{"compound": "Lu5Si3C", "space_group": "#193", "system": "cell and coordinates from the r²SCAN meta-GGA", "method": "DFT (PBEsol)", "product ρλ of resistivity and mean free path (constant mean free path, along a) [×10⁻¹⁶ Ω m²]": 41.2, "product ρλ of resistivity and mean free path (constant mean free path, along c) [×10⁻¹⁶ Ω m²]": 13.9, "product ρλ of resistivity and mean free path (constant mean free path, from the conductivity's mean over directions) [×10⁻¹⁶ Ω m²]": 24.9}
{"compound": "isolated neutral N–Ne atom pair", "system": "lowest electronic state found, positive when Ne carries the partial positive charge", "method": "scalar-relativistic r2SCAN", "dipole moment (1.3 Å apart) [D]": 2.84, "dipole moment (1.4 Å apart) [D]": 2.40, "dipole moment (1.5 Å apart) [D]": 1.59, "dipole moment (1.6 Å apart) [D]": 1.24, "dipole moment (1.8 Å apart) [D]": 0.73, "dipole moment (2 Å apart) [D]": 0.41}
{"compound": "Ru(0001) (clean surface)", "system": "C atom (in C5H4; bonded to 2 C, and to 3 Ru of the surface) of the adsorbed product of the step C5H5* → C5H4* + H* (earlier: Cp is adsorbed alone), adsorbed at an areal density of 0.99/nm²", "method": "r2SCAN ΔSCF on r2SCAN+rVV10 geometries", "remark": "its lab check passed, but had no case like this; the product may have lower forms", "core-level C 1s binding energy (from the Fermi level, calibrated to one measured line) [eV]": 283.73}
{"compound": "V_O with 2 added H near the a-Al2O3/a-InGaZn4O7 interface", "system": "in the amorphous Al2O3, 0.2 Å away from interface 1", "method": "HSE06 hybrid DFT", "remark": "one site in one model; its depth differs with its charge", "net spin moment (charge state +2) [μB]": 0.00}
{"compound": "4H-SiC", "space_group": "#186", "system": "(F_C–Vac_Si) defect complex, 4H polytype, charge -1, Cs symmetry, atom: the defect's F, with 3 Si as neighbours", "method": "HSE06 at r2SCAN's lattice", "single-atom (Einstein) wavenumber (stiffest axis, with all other atoms held) [cm-1]": 306}
{"compound": "single Ag adatom at a close-packed step of W(110)", "method": "transition-state theory on RPBE with r2SCAN+rVV10's prefactor", "remark": "the same calculation in r2SCAN+rVV10 missed its lab check on barriers", "rate per path of hopping along the step's foot (25 °C) [s⁻¹]": 1e+09, "rate per path of hopping along the step's foot (100 °C) [s⁻¹]": 4.2e+09, "rate per path of hopping along the step's foot (250 °C) [s⁻¹]": 2.1e+10, "rate per path of hopping along the step's foot (400 °C) [s⁻¹]": 5.2e+10}
{"compound": "the gas-phase dissociation GaMe(O2CH) → Ga(O2CH) + CH3", "method": "r2SCAN-D4//ωB97X-D3(BJ)", "remark": "not checked against measurements", "bond dissociation energy at 0 K [eV]": 1.09}
{"compound": "NH3 adsorbed on α-cristobalite SiO2(101) with 4.9 NH2 per nm²", "system": "molecularly adsorbed at 0.61 per nm²", "method": "HSE06-D3//r2SCAN+rVV10", "remark": "not checked against measurements; the surface is metastable, as it has a lower form", "adsorption energy (negative if bound) [eV]": -0.41}